Simulation summary

Bi3SbS2Te4 (R3m) (-3.6% biaxial strain in the (0001) plane) was studied in r2SCAN+D3(BJ), where its E_strain equals 22.38 meV atom⁻¹ and its mean in-plane normal stress in the tension-positive convention equals -3.310 GPa.
Within r2SCAN meta-GGA, Nb₂O₅ (No. 51) (+2% equibiaxial strain in (001)) (remark: doubtful) is found to have an E_strain of 12.77 meV atom⁻¹.